Calculated properties

Formula; Space group; Functional; Remark; Excess enthalpy over a mechanical mixture of R3 SrBiO3 and R3 SrSbO3 [meV per atom]
Sr2BiSbO6; R3; PBEsol+D3(BJ); doubtful: the cell and its end members may not have kept one structure; -124.1